{"formula": "WRu3Si2", "sg": "P4/mmm", "xc": "DFT-PBEsol", "remark": "without LO-TO splitting", "highest zone-center phonon [cm-1]": 418}
{"formula": "NaBrF2", "sg": "P63/mmc", "xc": "PET-MAD-S 1.6+D3(BJ) (machine-learned potential)", "remark": "doubtful: the cell is unstable against strain in DFT", "elastic constant C11 [GPa]": 42.56, "elastic constant C12 [GPa]": 14.90, "elastic constant C13 [GPa]": 24.92, "elastic constant C33 [GPa]": 87.88, "elastic constant C44 [GPa]": -10.93}